DFT results

Within r²SCAN, O vacancy with added S near the amorphous SiO$_2$/amorphous InGaZnO$_4$ interface (depth in a-InGaZnO$_4$ = 0.8 Å, relative to interface 1) (remark: one site in one model; a lower structure may be missing; not checked against measurements) is found to have an energy gain on capture of a free S atom (positive if bound) without change of the charge state +2 of 2.39 eV and a dissociation energy for release of a free S atom, E$_F$ = E$_{CBM}$ of a-InGaZnO$_4$ of 3.74 eV.

O vacancy with added S near the amorphous Al$_2$O$_3$/amorphous InGaZnO$_4$ interface (depth in a-Al$_2$O$_3$ = 2.0 Å, relative to interface 1) was studied in r²SCAN (remark: one site in one model; not checked against measurements), where its energy gain on capture of a free S atom (positive if bound) without change of the charge state +1 equals 3.24 eV and its energy gain on capture of a free S atom (positive if bound) without change of the charge state 0 equals 4.37 eV.

O vacancy with added S near the amorphous Al$_2$O$_3$/amorphous InGaZn$_4$O$_7$ interface (depth in a-Al$_2$O$_3$ = 0.2 Å, relative to interface 1) was studied in HSE06 (remark: one site in one model; a nearby site is lower; a lower state of another sort isn't counted; a lower structure may be missing; not checked against measurements), where its energy gain on capture of a free S atom (positive if bound) without change of the charge state +2 equals 2.29 eV, its binding energy of S relative to a free S atom (positive if bound), Fermi level at midgap of amorphous InGaZn$_4$O$_7$ equals 2.29 eV and its dissociation energy for release of a free S atom, E$_F$ = E$_{CBM}$ of a-InGaZn$_4$O$_7$ equals 4.40 eV.